DFT results

Task: estimate the PBE+D3(BJ) result for BeN2Ti [P-6m2] (remark: doubtful).
Answer: mean distance to the nearest neighbour 1.809 Å

Q: What does GGA-PBEsol give for AsClCuIn [I212121] ((100) biaxial strain, ε∥ = +2%, ε⊥ = 0)?
A: The mean distance to the nearest neighbour is 2.434 Å, the shortest distance from Cu to its first shell of neighbours is 2.339 Å and the longest distance from Cu to its first shell of neighbours is 2.468 Å.

Task: estimate the GGA-PBE result for a sheet of HfZrS2Se2 (+1% biaxial strain in its plane).
Answer: mean distance to the nearest neighbour 2.619 Å, height between the outermost atoms 3.214 Å, shortest distance from Hf to its first shell of neighbours 2.577 Å and longest distance from Hf to its first shell of neighbours 2.700 Å

Task: estimate the r²SCAN result for a two-dimensional crystal of Bi6SSe4Te4.
Answer: mean distance to the nearest neighbour 2.976 Å, height between the outermost atoms 7.269 Å, lattice constant a 7.357 Å, lattice constant b 12.74 Å and mean distance from the Bi site to its 6 nearest neighbours 3.028 Å

Q: What does GGA-PBEsol give for molybdenum monocarbide [P63/mmc] (in the unit cell of MoN)?
A: The mean distance to the nearest neighbour is 2.155 Å and the mean distance from the C site to its 6 nearest neighbours is 2.155 Å.

Task: estimate the GGA-PBEsol result for Ni5Pt3Si4 [P3m1] ((10-10) biaxial strain, ε∥ = +2.25%, ε⊥ = 0).
Answer: mean distance to the nearest neighbour 2.346 Å, shortest distance from Si to its first shell of neighbours 2.257 Å and longest distance from Si to its first shell of neighbours 3.097 Å

Task: estimate the r²SCAN result for ordered PbHf0.5Ti0.5O3 [Fm-3m] ((001) biaxial strain, ε∥ = +2%, ε⊥ = 0).
Answer: mean distance to the nearest neighbour 2.173 Å, shortest distance from Ti to its first shell of neighbours 1.959 Å and longest distance from Ti to its first shell of neighbours 2.009 Å

Q: What does r²SCAN give for alpha2-trititanium aluminide (+3.6% shear, axes [0001] and [1-100])?
A: The mean distance to the nearest neighbour is 2.802 Å, the shortest distance from Ti to its first shell of neighbours is 2.801 Å and the longest distance from Ti to its first shell of neighbours is 2.947 Å.

Task: estimate the GGA-PBE result for ZrPtGe2 [Pmn21] (+4.5% shear strain between [010] and [100]).
Answer: mean distance to the nearest neighbour 2.574 Å, shortest distance from Ge to its first shell of neighbours 2.522 Å and longest distance from Ge to its first shell of neighbours 3.261 Å

Q: What does PBE+D3(BJ) give for SeSnTe [P63mc] (in the unit cell of MoSeTe)?
A: The mean distance to the nearest neighbour is 2.820 Å and the mean distance from the Sn site to its 6 nearest neighbours is 2.914 Å.

Task: estimate the GGA-PBEsol result for AuInO2 [R-3m] (in the unit cell of AgInO2).
Answer: mean distance to the nearest neighbour 2.086 Å

Q: What does GGA-PBE give for InGaAl2Sb4 [P-4m2] (+2% uniaxial strain along [110], other dimensions held)?
A: The mean distance to the nearest neighbour is 2.741 Å, the shortest distance from Ga to its first shell of neighbours is 2.731 Å and the longest distance from Ga to its first shell of neighbours is 2.731 Å.

Task: estimate the GGA-PBEsol result for lutetium chloride [P63/m] (in the unit cell of LaCl3).
Answer: mean distance to the nearest neighbour 2.857 Å and mean distance from the Lu site to its 9 nearest neighbours 2.871 Å

Task: estimate the GGA-PBE result for Sn2ZrTiO6 [P4mm] (on the lattice of Pb2ZrTiO6).
Answer: mean distance to the nearest neighbour 2.042 Å and mean distance from the Sn site to its 4 nearest neighbours 2.419 Å

Q: What does GGA-PBE give for ordered ScIn0.5Ga0.5O3 [R3] ((0001) biaxial strain, ε∥ = +1.5%, ε⊥ = 0)?
A: The mean distance to the nearest neighbour is 2.061 Å, the shortest distance from Sc to its first shell of neighbours is 2.085 Å and the longest distance from Sc to its first shell of neighbours is 2.223 Å.

Task: estimate the GGA-PBE result for YScIn2N4 [Fmmm] (+3% uniaxial strain along [010], other dimensions held).
Answer: mean distance to the nearest neighbour 2.338 Å, shortest distance from N to its first shell of neighbours 2.325 Å and longest distance from N to its first shell of neighbours 2.589 Å

Task: estimate the GGA-PBE result for Fe3Ga [P63/mmc] (in the unit cell of Ru3Ga).
Answer: mean distance to the nearest neighbour 2.582 Å and mean distance from the Fe site to its 12 nearest neighbours 2.698 Å

Q: What does GGA-PBEsol give for L10 PtV (in the unit cell of PtMn)?
A: The mean distance to the nearest neighbour is 2.684 Å and the mean distance from the V site to its 12 nearest neighbours is 2.704 Å.

Task: estimate the LDA result for TaNbP2 [Imm2] (+1% biaxial strain in the (010) plane, other dimensions held).
Answer: mean distance to the nearest neighbour 2.521 Å, shortest distance from Nb to its first shell of neighbours 2.524 Å and longest distance from Nb to its first shell of neighbours 2.528 Å

Q: What does GGA-PBEsol give for ScInAl2O6 [R3] (-3% biaxial strain in the (0001) plane, other dimensions held)?
A: The mean distance to the nearest neighbour is 1.883 Å, the shortest distance from O to its first shell of neighbours is 1.843 Å and the longest distance from O to its first shell of neighbours is 2.263 Å.

Task: estimate the GGA-PBE result for Ge4PbSi3 [Amm2] (+4.5% shear, axes [001] and [010]).
Answer: mean distance to the nearest neighbour 2.455 Å, shortest distance from Si to its first shell of neighbours 2.382 Å and longest distance from Si to its first shell of neighbours 2.578 Å

Q: What does GGA-PBEsol give for C2SiTi [P3m1] (in the unit cell of ZrSiC2)?
A: The mean distance to the nearest neighbour is 2.013 Å and the mean distance from the Ti site to its 4 nearest neighbours is 2.086 Å.

Task: estimate the LDA result for Al2AuPd [Fm-3m] (in the unit cell of Li2PdAu).
Answer: mean distance to the nearest neighbour 2.559 Å and mean distance from the Al site to its 8 nearest neighbours 2.559 Å

Q: What does GGA-PBEsol give for NiPV [F-43m] (+1.2% shear, axes [001] and [110])?
A: The mean distance to the nearest neighbour is 2.322 Å, the shortest distance from Ni to its first shell of neighbours is 2.320 Å and the longest distance from Ni to its first shell of neighbours is 2.339 Å.